Calculated properties

At the r2SCAN+rVV10 level, CH3Cl3Te (P21/c) shows an elastic constant (C46) of -1.8 GPa.

According to r2SCAN meta-GGA, InHfRu2 (P4/mmm) has an interband ε2 (0.5 eV) of 36, an interband ε2 (0.75 eV) of 18, an interband ε2 (1 eV) of 8.9, an interband ε2 (1.25 eV) of 11, an interband ε2 (1.5 eV) of 10 and an interband ε2 (2 eV) of 16.